DFT-r2SCAN gives HfTiSb in P-62m a density of 9.586 g/cm³, a mean distance to the nearest neighbour of 2.797 Å, a lattice constant a of 7.302 Å, a lattice constant c of 3.918 Å and a mean distance from the Sb site to its 9 nearest neighbours of 2.859 Å.
r2SCAN+D3(BJ) gives TaNbS4 in Pm a lattice constant a of 5.770 Å, a lattice constant b of 3.323 Å, a lattice constant c of 6.370 Å, a density of 5.733 g/cm³ and a mean distance to the nearest neighbour of 2.458 Å.